According to RPBE, the (001) surface plane of tetragonal Mo$_2$ReSi$_6$ (I4/mmm, #139) has a RPBE-calculated oxygen adsorption energy ΔE_O* of -0.62 eV.
According to r²SCAN hyperfine tensors in a cluster-correlation expansion (single nuclei), the negatively charged NV center in cubic SiC strained by (+1.2%, +1.2%, 0%) with ¹³C and ²⁹Si abundances of 3% and 0.58% has an inhomogeneous spin coherence time of 1.02 µs.
According to r²SCAN+rVV10, monoclinic MnOCl (P2$_1$/m, #11) has a calculated E$_g$ (direct) of 1.15 eV.
According to hybrid DFT (HSE06), tetragonal BaAu$_2$I$_4$ (I4$_1$/a, #88) has a calculated E$_g$ (direct) of 3.58 eV.
According to r²SCAN+rVV10, 1T-HfTe2 (P-3m1) has an isolated-layer ionization energy IE (work function if metallic) of 4.82 eV, a vacuum level offset ΔE$_{vac}$ between the two sides of an isolated layer of 0.00 eV, a calculated band gap increase from bulk to freestanding monolayer of 0.00 eV, a net magnetic moment per unit area of a freestanding monolayer of 0 μB per nm² and an exfoliation energy per unit area of 19.9 meV/Å².
At the VASP (PBEsol) level, Si with 2×10¹³ cm⁻³ Al at +0.3% strain shows a dopant binding energy E$_B$ of 41.5 meV and a r.m.s. radius of 2.63 nm.
At the r²SCAN+rVV10 level, tetragonal Pa$_3$Al (I4/mmm, #139) shows a mass per unit volume of 13.33 g/cm3, an atomisation energy per atom of 6.20 eV per atom and an electronic density of states at the Fermi level N(E$_F$) of 1.56 per eV per atom.
At the r²SCAN+rVV10 level, tetragonal LuZrTe (P4/nmm, #129) shows a total magnetic moment per atom of 0.0 μ_B/atom.
At the DFT code (PBE) level, Cu Σ5(210) GB + B + Nb shows a work of separation of 3.09 J m-2, a solute segregation energy of -1.60 eV per solute and an embrittlement energy of -0.718 eV per solute.
At the band alignment in G0W0 (on r²SCAN's bands) level, the (0001) surface plane of hexagonal NaAs$_4$O$_6$I (P6/mmm, #191) shows an ionisation energy of the most stable surface (G₀W₀) of 7.21 eV and an EA (G0W0) of 2.59 eV.
At the hybrid DFT (HSE06) level, tetragonal Y$_2$O$_2$ICl (P4mm, #99) shows a calculated bandgap of 4.6 eV.
According to DFT (r2SCAN), Fe2AsS3 (Pm) has a mass per unit volume of 5.50 g/cm3, an atomisation energy per atom of 3.92 eV per atom and an electronic density of states at the Fermi level N(E$_F$) of 0.073 per eV per atom.